La-Al-Bi compound La14AlBi (P4/mmm) by r2SCAN → magnetization M 0.00 μ_B/atom